Computed values

theta-copper dialuminide, (101)-oriented surface by r²SCAN → work function Φ 4.6 eV
CaPdIn4 (Cmcm) by r²SCAN → modulus of rigidity (G) 28 GPa, Young modulus 72 GPa